Calculated properties

formula & system & functional & remark & layer-resolved density of states at E$_F$ for cation layer 1 [per eV per cation] & layer-resolved density of states at E$_F$ for cation layer 2 [per eV per cation] & layer-resolved density of states at E$_F$ for cation layer 3 [per eV per cation] & layer-resolved density of states at E$_F$ for cation layer 4 [per eV per cation] & layer-resolved density of states at E$_F$ for cation layer 5 [per eV per cation] & layer-resolved density of states at E$_F$ for cation layer 6 [per eV per cation] \\
\hline
short-circuited WN(0001)/AlN(0001)/WN(0001) capacitor with a wurtzite film and N-terminated electrodes & monodomain film of 8 cation layers, abrupt interfaces, WN in the NiAs structure strained to match it, layer 1 at the tail of the polarization vector & r2SCAN+rVV10 & not checked against measurements; an electrode reconstructed & 0.0047 & 0.0091 & 0.0011 & 0.00016 & 0.00018 & 0.00067 \\
short-circuited Rh(111)/Hf$_{0.5}$Zr$_{0.5}$O$_2$(111)/Rh(111) capacitor with the film in the ferroelectric Pca2_1 phase & 6 cation planes thick, ordered alloy, fcc Rh strained to fit the film, abrupt single-domain model, polarization counted from cubic fluorite, polarized from bottom to top, with one O vacancy in the outermost layer at the top interface, one per 45 Å², neutral cell, planes counted from the interface that the polarization points away from & r2SCAN+rVV10 & not checked against measurements & 0.051 & 0.0030 & 0.00015 & 0.00022 & 0.0053 & 0.092 \\
a shorted capacitor of polar (Pca21) HfO2 (111) between Rh(111) electrodes & 6 cation planes thick, fcc Rh strained to fit the film, abrupt single-domain model, polarization counted from cubic fluorite, planes counted from the interface that the polarization points away from & r2SCAN+rVV10 & not checked against measurements & 0.049 & 0.0027 & 0.00014 & 0.00023 & 0.0045 & 0.078 \\
short-circuited thin-film capacitor of (001)-oriented P4mm BaTiO$_3$ contacted by the RuO$_2$ planes of two SrRuO$_3$(001) electrodes & 17 cation planes thick, ending in BaO, cubic perovskite SrRuO3 strained to fit the film, abrupt single-domain model, with Sr in place of all the outermost cations at its top interface, polarized toward the top interface, planes counted from the interface that the polarization points away from & r2SCAN+rVV10 & not checked against measurements & 0.025 & 0.026 & 0.00094 & 0.0011 & 2e-05 & 6e-05 \\
a shorted capacitor of wurtzite Al0.67Sc0.33N (0001) between N-ended TiN(111) electrodes & 8 cation planes thick, ordered alloy with zigzag chains of the rarer cation, rock-salt TiN strained to fit the film, abrupt single-domain model, planes counted from the interface that the polarization points away from & r2SCAN+rVV10 & not checked against measurements; the electrode is strained by up to 5.6% & 0.0099 & 0.0019 & 0.00024 & 5.4e-05 & 6.5e-05 & 0.00018 \\
a shorted capacitor of tetragonal (P4mm) PbZr0.5Ti0.5O3 (001) between Al(001) electrodes & 17 cation planes thick, ending in PbO, ordered alloy, fcc Al strained to fit the film, abrupt single-domain model, planes counted from the interface that the polarization points away from & r2SCAN+rVV10 & not checked against measurements; an electrode reconstructed & 0.016 & 0.0034 & 0.00062 & 0.00021 & 1.3e-05 & 6.9e-06 \\
short-circuited Al(111)/ZrO$_2$(111)/Al(111) capacitor with the film in the ferroelectric Pca2_1 phase & 6 cation planes thick, fcc Al strained to fit the film, abrupt single-domain model, polarization counted from cubic fluorite, planes counted from the interface that the polarization points away from & r2SCAN+rVV10 & not checked against measurements & 0.054 & 0.0038 & 0.00032 & 0.00041 & 0.0068 & 0.12 \\
short-circuited TiN(111)/Hf$_{0.5}$Zr$_{0.5}$O$_2$(001)/TiN(111) capacitor with a polar Pca2_1 film and Ti-terminated electrodes & 6 cation planes thick, ordered alloy, rock-salt TiN strained to fit the film, abrupt single-domain model, polarization counted from cubic fluorite, planes counted from the interface that the polarization points away from & r2SCAN+rVV10 & not checked against measurements; the film became distorted at an interface & 0.24 & 0.015 & 0.0032 & 0.013 & 0.054 & 0.32 \\